First-principles data

diffusion of oxygen along the Σ5 (310)[001] symmetrical tilt grain boundary in body-centered cubic tungsten
functional: DFT (r2SCAN)
remark: this method missed its lab check
total activation energy for diffusion along [001]: 0.91 eV
total activation energy for diffusion along [1-30]: 1.48 eV
change in diffusion activation energy from bulk to boundary (direction of lowest activation energy): 0.75 eV
E_a,gb(min) − E_a,bulk + ΔE_seg: -1.99 eV

Cl diffusion along the fcc Cu Σ3[1-10](111) STGB
functional: DFT (r2SCAN)
remark: this method missed its lab check
total activation energy for diffusion along [1-10]: 1.36 eV
total activation energy for diffusion along [11-2]: 1.36 eV
change in diffusion activation energy from bulk to boundary (direction of lowest activation energy): -0.08 eV
E_a,gb(min) − E_a,bulk + ΔE_seg: -0.07 eV

Ta migration in bulk Mo
functional: DFT-PBEsol
remark: the same calculation in r2SCAN missed its lab check
Q = E_f + E_m (E_f = 0 if no defect must form): 4.30 eV

bulk diffusion of Pb in fcc Rh
functional: RPBE
remark: the same calculation in r2SCAN missed its lab check
Q = E_f + E_m (E_f = 0 if no defect must form): 3.00 eV